Task: estimate the RPBE result for C diffusion along the Σ11 (113)[1-10] symmetric tilt grain boundary in fcc Rh (remark: the same calculation in r2SCAN missed its lab check).
Answer: segregation energy referenced to the solute's lowest-energy site in bulk Rh (negative values favor segregation) -0.22 eV